Simulation summary

DFT-HSE06 gives a Mo interstitial (Mo_i) in Pb2ZrTiO6 [R3m, #160] (remark: this charge state isn't settled) a closest molybdenum–oxygen distance, charge state -1 of 2.14 angstrom and a closest molybdenum–oxygen distance, charge state -2 of 2.17 angstrom. DFT-r2SCAN predicts that a Mo interstitial (Mo_i) in HfSiO4 [I4_1/amd, #141] has a closest molybdenum–oxygen distance, charge state +6 of 1.74 angstrom, a closest molybdenum–oxygen distance, charge state +5 of 1.74 angstrom, a closest molybdenum–oxygen distance, charge state +3 of 2.02 angstrom, a closest molybdenum–oxygen distance, charge state +2 of 2.09 angstrom, a closest molybdenum–oxygen distance, charge state +1 of 2.16 angstrom and a closest molybdenum–oxygen distance, charge state 0 of 2.18 angstrom.